Formula; Symmetry; Case; Theory; Remark; Result
monoclinic NbSi6TaW; #3; -; AM05; -; mean atomic volume 13.9 Å³ per atom
tetragonal FeInMn2; #123; -; r2SCAN meta-GGA; doubtful: it relaxed to a cell whose proportions differ from the given one's by over 8%; bulk modulus K 79 GPa
rhombohedral ordered Hg0.5Cd0.5S0.5Te0.5; #160; -; DFT (PBEsol); without LO-TO splitting; highest-frequency Γ mode without LO–TO splitting 257 cm⁻¹
trigonal Co2Ge2Ni; #156; -; r2SCAN meta-GGA; -; mean atomic volume 12.6 Å³ per atom
Pd3Au; I4/mmm; at 8 GPa; DFT-LDA; -; mean atomic volume 14.3 Å³ per atom
tetragonal scheelite BiVO4; I41/a; +1.5% biaxial strain in the (110) plane; r2SCAN meta-GGA; -; "elastic strain energy 3.443 meV per atom; ⟨σ∥⟩ (tension positive) 2.629 GPa"
monoclinic Pb4SeSnTe4; #12; +2% uniaxial deformation along [001]; MACE-MPA-0 (machine-learned potential); -; mean atomic volume 34.0 Å³ per atom
tetragonal ordered LiI0.5Br0.5; #122; -; r2SCAN+D3(BJ)-ATM; -; "direction-averaged optical dielectric constant 2.909; zero-frequency electronic refractive index (directional average) 1.706; extraordinary minus ordinary refractive index 0.003"
monoclinic CdCuMgPbTe4; #10; -; r2SCAN meta-GGA; -; "crystallographic density Dx 6.642 g/cc; avg. NN distance rNN 2.830 Å; a 7.645 Å; b-axis lattice constant 4.151 Å; c 7.772 Å; cell angle beta (conventional cell) 111.5 °"
trigonal Al3BiInP3; #156; external pressure of 3 GPa; HSE06 hybrid DFT; -; calculated minimum vertical band gap 0.369 eV
tetragonal ordered TiNiGe0.5Si0.5; #99; -; MACE-MPA-0 (machine-learned potential); -; formation energy -0.70 eV per atom
cubic IrPTi; #216; -; DSH; -; calculated E_gap 1.66 eV
γ-AlTi; -; uniaxial ε_[001] = -3%, ε⊥ = 0; r2SCAN meta-GGA; -; "mean density of states in a window of roughly ±0.2 eV centred on EF 0.796 states/eV per atom; mean Fermi velocity ⟨vF⟩ 4.091 10⁵ m/s; elastic strain energy 8.376 meV per atom; uniaxial stress σ (positive in tension) -5.583 GPa"
tetragonal AuI4K5; #139; -; r2SCAN+D3(BJ); -; mean atomic volume 41.9 Å³ per atom
monoclinic BiIn2SbTe4; #10; -; PET-OMAD-S (machine-learned potential); without LO-TO splitting; highest-frequency Γ mode without LO–TO splitting 122 cm⁻¹
tetragonal ordered In0.8Al0.2N; #119; -; DFT (PBEsol); -; mean atomic volume 14.3 Å³ per atom